Calculated properties

According to r2SCAN, hexagonal Ga3FeSr2 (space group No. 194) has a plasma frequency ω_p of 2.20 eV, an rms band velocity at the Fermi level of 3.60 ×10⁵ m/s, a λ × ρ_0 of 38.9 ×10⁻¹⁶ Ω m², a min. plasma freq. of 1.77 eV, a max. plasma freq. of 2.87 eV and a product of bulk resistivity and mean free path (ρ_0λ) along the optimal axis of 22.4 ×10⁻¹⁶ Ω m².

At the r2SCAN+rVV10 level, La5Si5I3 (space group C2/m) shows a plasma frequency ω_p of 1.47 eV, an rms band velocity at the Fermi level of 2.58 ×10⁵ m/s, a λ × ρ_0 of 68.7 ×10⁻¹⁶ Ω m², a min. plasma freq. of 0.51 eV, a max. plasma freq. of 2.15 eV and a product of bulk resistivity and mean free path (ρ_0λ) along the optimal axis of 34.9 ×10⁻¹⁶ Ω m².

At the r2SCAN level, orthorhombic Al2Pd5 (space group No. 72) shows a plasma frequency ω_p of 4.56 eV, an rms band velocity at the Fermi level of 6.13 ×10⁵ m/s, a λ × ρ_0 of 15.3 ×10⁻¹⁶ Ω m², a min. plasma freq. of 4.28 eV, a max. plasma freq. of 4.73 eV and a product of bulk resistivity and mean free path (ρ_0λ) along the optimal axis of 14.2 ×10⁻¹⁶ Ω m².

According to r2SCAN, BaRuGa3 (space group Pm-3m) has a plasma frequency ω_p of 2.80 eV, an rms band velocity at the Fermi level of 3.35 ×10⁵ m/s and a λ × ρ_0 of 23.1 ×10⁻¹⁶ Ω m².

At the r2SCAN+U level, monoclinic VEu2O4 (space group No. 12) shows a plasma frequency ω_p of 1.30 eV, an rms band velocity at the Fermi level of 0.85 ×10⁵ m/s, a λ × ρ_0 of 30.6 ×10⁻¹⁶ Ω m², a min. plasma freq. of 0.56 eV, a max. plasma freq. of 1.94 eV and a product of bulk resistivity and mean free path (ρ_0λ) along the optimal axis of 15.5 ×10⁻¹⁶ Ω m².

At the r2SCAN level, La6RuPt2 (space group P21/c) shows a plasma frequency ω_p of 1.84 eV, an rms band velocity at the Fermi level of 2.00 ×10⁵ m/s, a λ × ρ_0 of 31.5 ×10⁻¹⁶ Ω m², a min. plasma freq. of 1.79 eV, a max. plasma freq. of 1.92 eV and a product of bulk resistivity and mean free path (ρ_0λ) along the optimal axis of 28.6 ×10⁻¹⁶ Ω m².

At the r2SCAN level, monoclinic In3Ag5Mg2 (space group No. 12) shows a plasma frequency ω_p of 6.17 eV, an rms band velocity at the Fermi level of 10.4 ×10⁵ m/s, a λ × ρ_0 of 14.1 ×10⁻¹⁶ Ω m², a min. plasma freq. of 5.31 eV, a max. plasma freq. of 6.86 eV and a product of bulk resistivity and mean free path (ρ_0λ) along the optimal axis of 12.1 ×10⁻¹⁶ Ω m².

According to r2SCAN, LaScIn2 (space group P4/mmm) has a plasma frequency ω_p of 3.53 eV, an rms band velocity at the Fermi level of 4.65 ×10⁵ m/s, a λ × ρ_0 of 20.6 ×10⁻¹⁶ Ω m², a min. plasma freq. of 2.93 eV, a max. plasma freq. of 3.80 eV and a product of bulk resistivity and mean free path (ρ_0λ) along the optimal axis of 17.8 ×10⁻¹⁶ Ω m².

According to r2SCAN, tetragonal V2CsOS2 (space group No. 123) has a plasma frequency ω_p of 1.76 eV, an rms band velocity at the Fermi level of 3.25 ×10⁵ m/s, a λ × ρ_0 of 54.2 ×10⁻¹⁶ Ω m², a min. plasma freq. of 0.02 eV, a max. plasma freq. of 2.15 eV and a product of bulk resistivity and mean free path (ρ_0λ) along the optimal axis of 36.1 ×10⁻¹⁶ Ω m².

At the r2SCAN level, tetragonal Zn8Au5Pd (space group No. 82) shows a plasma frequency ω_p of 6.39 eV, an rms band velocity at the Fermi level of 9.44 ×10⁵ m/s, a λ × ρ_0 of 12.0 ×10⁻¹⁶ Ω m², a min. plasma freq. of 6.05 eV, a max. plasma freq. of 6.55 eV and a product of bulk resistivity and mean free path (ρ_0λ) along the optimal axis of 11.5 ×10⁻¹⁶ Ω m².

According to r2SCAN, BaCaAu2 (space group P4/mmm) has a plasma frequency ω_p of 4.74 eV, an rms band velocity at the Fermi level of 6.03 ×10⁵ m/s, a λ × ρ_0 of 14.1 ×10⁻¹⁶ Ω m², a min. plasma freq. of 4.69 eV, a max. plasma freq. of 4.83 eV and a product of bulk resistivity and mean free path (ρ_0λ) along the optimal axis of 14.0 ×10⁻¹⁶ Ω m².

At the r2SCAN level, orthorhombic RhNb2Ta (space group No. 40) shows a plasma frequency ω_p of 3.71 eV, an rms band velocity at the Fermi level of 4.37 ×10⁵ m/s, a λ × ρ_0 of 16.2 ×10⁻¹⁶ Ω m², a min. plasma freq. of 3.70 eV, a max. plasma freq. of 3.72 eV and a product of bulk resistivity and mean free path (ρ_0λ) along the optimal axis of 15.8 ×10⁻¹⁶ Ω m².

According to r2SCAN, orthorhombic Ag9Rh4La11 (space group No. 65) has a plasma frequency ω_p of 2.26 eV, an rms band velocity at the Fermi level of 2.30 ×10⁵ m/s, a λ × ρ_0 of 24.9 ×10⁻¹⁶ Ω m², a min. plasma freq. of 1.72 eV, a max. plasma freq. of 2.86 eV and a product of bulk resistivity and mean free path (ρ_0λ) along the optimal axis of 15.9 ×10⁻¹⁶ Ω m².

At the r2SCAN level, tetragonal Ni2HoGe2 (space group No. 139) shows a plasma frequency ω_p of 4.97 eV, an rms band velocity at the Fermi level of 4.97 ×10⁵ m/s, a λ × ρ_0 of 11.0 ×10⁻¹⁶ Ω m², a min. plasma freq. of 4.46 eV, a max. plasma freq. of 5.85 eV and a product of bulk resistivity and mean free path (ρ_0λ) along the optimal axis of 8.93 ×10⁻¹⁶ Ω m².

At the r2SCAN level, orthorhombic Ag3PdSr2 (space group No. 25) shows a plasma frequency ω_p of 4.76 eV, an rms band velocity at the Fermi level of 7.84 ×10⁵ m/s, a λ × ρ_0 of 17.7 ×10⁻¹⁶ Ω m², a min. plasma freq. of 3.96 eV, a max. plasma freq. of 5.17 eV and a product of bulk resistivity and mean free path (ρ_0λ) along the optimal axis of 14.7 ×10⁻¹⁶ Ω m².

According to r2SCAN, Sc2BiN (space group P4/nmm) has a plasma frequency ω_p of 1.57 eV, an rms band velocity at the Fermi level of 4.29 ×10⁵ m/s, a λ × ρ_0 of 91.3 ×10⁻¹⁶ Ω m², a min. plasma freq. of 1.43 eV, a max. plasma freq. of 1.63 eV and a product of bulk resistivity and mean free path (ρ_0λ) along the optimal axis of 85.0 ×10⁻¹⁶ Ω m².